Crystal & Case & Theory & Remark & Result \\
\hline
gas-phase reaction CH3CH2OH + cyclo[OSiH2OSiH2] → CH3CH2OSiH2OSiH2OH & second reactant: a molecular model of a siloxane ring of two Si; surface modeled: silica & PW6B95-D3(BJ)//ωB97X-D3(BJ) & not checked against measurements & activation enthalpy at 298 K (from separated reactants, singlet path) 21.3 kJ/mol \\
a-In–Ga–Zn–O with cation ratio In:Ga:Zn = 1:3:2 & 14 O atoms (those within 4 Å of the defect) at an O vacancy holding one H (charge +1; as H on metal; the missing O was bonded to 1 Ga and 3 Zn; nearest metals Ga at 1.7 Å, Zn at 2.1 Å, Zn at 2.1 Å, Zn at 2.3 Å and Ga at 3.0 Å) & DFT (r2SCAN) & not checked against measurements; a learned potential made the glass; without the cell's charged background, about 0.2 eV higher per unit of positive charge & mean initial-state O 1s binding-energy shift (relative to the same atoms without the defect) 0.23 eV \\
gas-phase reaction AlCl2(OtBu) → AlCl(OtBu) + Cl & - & a collision-limit estimate on r2SCAN-D4//PBE0-D3(BJ) & not checked against measurements & log10 of an upper bound on the high-pressure rate constant in s⁻¹ (200 °C) -36.0; log10 of an upper bound on the high-pressure rate constant in s⁻¹ (300 °C) -26.8; log10 of an upper bound on the high-pressure rate constant in s⁻¹ (400 °C) -20.3 \\
Cu(CH3NC(CH3)NCH2)* → Cu* + CH3NC(CH3)NCH2* on θ-CuAl2(001) (Al termination) & - & harmonic transition-state theory on rev-vdW-DF2 & this method missed its lab check on barriers; the surface itself rearranges; no saddle, as the path falls straight to the products & log10 of the backward rate constant in s⁻¹ (300 °C, per site at unit coverages) 8.2 \\